Within DFT-r2SCAN, ZrVB4 (Pbam) is found to have a Drude plasma energy ħΩ_p of 2.98 eV, a r.m.s. Fermi speed of 3.92 ×10⁵ m/s, a ρ_0 × λ of 23.5 ×10⁻¹⁶ Ω m², a minimum unscreened plasma frequency of 2.12 eV, a plasma frequency along the direction where it is highest of 3.79 eV and a ρλ product along the best axis of 15.0 ×10⁻¹⁶ Ω m².
Within r2SCAN shifted to the HSE06 gap+SOC, Cs2RbBi2Br9 (P321) is found to have a calculated energy difference ΔE (absorption onset minus band gap) of 0.19 eV, a threshold energy for direct absorption of 10 per micrometer of 2.67 eV, an α_direct at λ = 589 nm of 0.00 per μm and a limiting efficiency of a 0.5-micrometre-thick solar cell based on the direct absorption spectrum of 11.0 %.